Q: What does DFT (PBEsol) give for L12 NbZn3 [Pm-3m, no. 221]?
A: The bulk modulus is 140 GPa.

Task: estimate the r²SCAN+U result for a neutral Ti vacancy in Gd2TiO5 [Pnma].
Answer: change of the net moment by a vacancy 2 μB

Q: What does r²SCAN+U give for CaNi4O8 [R-3m]?
A: The volume is 12 Å³ per atom.

Q: What does DFT (r2SCAN) give for Sr2WO5 [Pnma, no. 62]?
A: The depth of the self-trapped hole's level is 2.45 eV and the hole self-trapping energy is 1.02 eV.

Q: What does DFT (r2SCAN) give for the (111) surface of Nd5Ir2 [C2/c]?
A: The work function is 2.7 eV.

Task: estimate the DFT-LDA result for SrPdGa3 [Cmcm, no. 63].
Answer: calculated band gap 0.0 eV

Q: What does DFT (r2SCAN) give for the (311) facet of In32BP31 [P-43m, no. 215]?
A: The surface energy is 0.9 J/m².

Measurements on SnSb2Te4 (R-3m) find a density of 6.493 g/cm³ (trigonal, calculated from lattice parameters).
Task: estimate the r²SCAN+rVV10 result for SnSb2Te4 [R-3m, no. 166].
Answer: density 6.37 g/cm³, energy above competing phases 1 meV/atom and cohesive energy 2.90 eV/atom

Q: What does DFT (r2SCAN) give for the (301) facet of Fe5Co4 [I4/mmm, no. 139]?
A: The work function is 4.9 eV.

Task: estimate the r²SCAN+rVV10, against HSE06's band edges result for interstitial Cl in beta-As2Te3 [R-3m] (remark: relaxed again to a volume 9% larger than its try's).
Answer: defect's donor level, below the conduction-band bottom 0.17 eV and defect's deepest level, from the nearer band edge 0.17 eV

Q: What does DFT (r2SCAN) give for the (0001) facet of SrBi2O6 [P-31m, no. 162] (remark: perhaps lowered by a distortion)?
A: The surface energy is 1.5 J/m².

Task: estimate the DFT (r2SCAN) result for boron in an interstitial position in VMoC [P3m1, no. 156].
Answer: change of the cell's net moment with one B atom added 0.00 μB

Q: What does RPA on RPBE's orbitals, for r²SCAN's lowest face give for rock-salt TaC [Fm-3m, no. 225]?
A: The surface energy by the RPA is 2.06 J/m².

Q: What does r²SCANh give for Ag8Cd15Al8SnS32 [I-4, no. 82]?
A: The magnetic moment is 0.0 μB per atom.

Task: estimate the DFT (r2SCAN) result for the (131) facet of Hf3FeN [Cmcm, no. 63].
Answer: surface energy 2.2 J/m²

Task: estimate the DFT (r2SCAN) result for the (001) facet of Ca2NiIn8 [P4/mmm, no. 123] (remark: on the CaIn side of (001), S nearest to Ca, H to In).
Answer: barrier to splitting adsorbed H2S in r2SCAN 0.23 eV and transition-state energy for splitting H2S in r2SCAN -0.242 eV